| Crystal | Symmetry | System | Functional | Remark | Result |
|---|---|---|---|---|---|
| La10Sn4O3 | I4/mmm, #139 | Al_Sn (9-fold site), 1 in 8 | r²SCAN | - | mean density of states in a window of roughly ±0.4 eV centred on EF 0.840 states/eV per atom |
| Zr3Ti3Au2 | Pmm2, #25 | neutral v_Zr (site 2 of 2), 32-atom cell | HSE06 | - | mean density of states in a window of roughly ±0.4 eV centred on EF 0.671 states/eV per atom |
| MgSc3Ru2 | P4/mmm, #123 | - | OFR2 | - | mean density of states in a window of roughly ±0.4 eV centred on EF 0.579 states/eV per atom |
| LaAuBi2 | P4/nmm | - | r²SCAN+SOC | - | mean density of states in a window of roughly ±0.4 eV centred on EF 0.339 states/eV per atom |
| YMn4Al8 | I4/mmm, #139 | - | r²SCAN+rVV10 | - | mean density of states in a window of roughly ±0.4 eV centred on EF 0.576 states/eV per atom |
| Zr6PtPd | Pm-3, #200 | neutral Pd_Zr, 32-atom cell | r²SCAN+rVV10 | - | mean density of states in a window of roughly ±0.4 eV centred on EF 0.972 states/eV per atom |
| Li5Y3 | Amm2, #38 | - | HSE06 | doubtful | mean density of states in a window of roughly ±0.4 eV centred on EF 0.845 states/eV per atom; modulus of rigidity (Hill average) 12.30 GPa; E_Hill 31.59 GPa; frequency of the highest optical mode at Γ in the computed cell 343.6 1/cm; Hill-averaged Poisson ratio 0.284; longitudinal wave velocity of the polycrystalline aggregate 4.079 km s⁻¹ |
| FeCo5Al6 | Cmmm, #65 | neutral B_i, 36-atom cell | r²SCAN+rVV10 | - | mean density of states in a window of roughly ±0.4 eV centred on EF 0.296 states/eV per atom |
| Ga2AlN2As | P3m1, #156 | Cd_Al (3-fold site), 1 in 6 | r²SCAN+D4 | - | mean density of states in a window of roughly ±0.4 eV centred on EF 0.070 states/eV per atom |
| V3GaC2 | P63/mmc, #194 | - | optB86b-vdW | - | mean density of states in a window of roughly ±0.4 eV centred on EF 0.564 states/eV per atom |
| Y3PSb2 | Fmmm, #69 | - | AM05 | - | mean density of states in a window of roughly ±0.4 eV centred on EF 0.140 states/eV per atom |
| ZrCo4Pd | F-43m | neutral Pd vacancy, 24-atom cell | HSE06 | - | mean density of states in a window of roughly ±0.4 eV centred on EF 0.374 states/eV per atom; spin polarisation near the Fermi level -5.41 %; cell spin magnetic moment 26.07 μB; max. atomic spin moment ms 2.016 μB |
| VWRh6 | P-6m2, #187 | neutral C_i, 24-atom cell | r²SCAN+SOC | - | mean density of states in a window of roughly ±0.4 eV centred on EF 0.726 states/eV per atom |
| BaAuSn3 | I4mm, #107 | Pd_Au, 1 in 5 | rev-vdW-DF2 | - | mean density of states in a window of roughly ±0.4 eV centred on EF 0.316 states/eV per atom |
| Ca3Cu2O4Br2 | I4/mmm, #139 | neutral Ca_i, 33-atom cell | mTASK | - | mean density of states in a window of roughly ±0.4 eV centred on EF 0.109 states/eV per atom |
| Hf8CN4 | R-3m | As substituting for N (site 2 of 2), 1 in 8 | PBEsol | - | mean density of states in a window of roughly ±0.4 eV centred on EF 0.433 states/eV per atom |
| Au4In | C2/m | - | r²SCAN | - | mean density of states in a window of roughly ±0.4 eV centred on EF 0.279 states/eV per atom |
| LaPd2GaGe | P4/nmm, #129 | neutral C_i, 30-atom cell | HISS | - | mean density of states in a window of roughly ±0.4 eV centred on EF 0.458 states/eV per atom |
| Y2Pt6P | C2/m, #12 | neutral P_i, 36-atom cell | PBEsol | - | mean density of states in a window of roughly ±0.4 eV centred on EF 0.404 states/eV per atom |
| LaCoGa6 | P4/mmm, #123 | - | HISS | - | mean density of states in a window of roughly ±0.4 eV centred on EF 0.246 states/eV per atom |
| VRuCoNi | Pmmm | neutral V vacancy, 32-atom cell | r²SCAN | doubtful | mean density of states in a window of roughly ±0.4 eV centred on EF 0.769 states/eV per atom; spin polarisation near the Fermi level -34.42 %; cell spin magnetic moment 15.36 μB; max. atomic spin moment ms 1.800 μB |
| BaIr2BP | I4mm, #107 | Al_B, 1 in 5 | PBEsol | - | mean density of states in a window of roughly ±0.4 eV centred on EF 0.286 states/eV per atom |
| Hf2IrAl3 | R-3m | neutral Hf vacancy, 24-atom cell | HSE06 | - | mean density of states in a window of roughly ±0.4 eV centred on EF 0.485 states/eV per atom |
| MnFe4Pt4Ni | P4mm, #99 | - | PBEsol | not the ground state | mean density of states in a window of roughly ±0.4 eV centred on EF 0.836 states/eV per atom; spin polarisation near the Fermi level -26.68 %; modulus of rigidity (Hill average) 104.3 GPa; E_Hill 270.3 GPa; elastic modulus C11 417.8 GPa; elastic modulus C12 80.42 GPa |